First-principles data

Within RPBE//rev-vdW-DF2, SiH$_4$ adsorbed on the Si-terminated TiSi(210) surface (b < c < a) (remark: the same calculation in rev-vdW-DF2 missed its lab check) is found to have an adsorption energy (negative if bound) of -0.48 eV.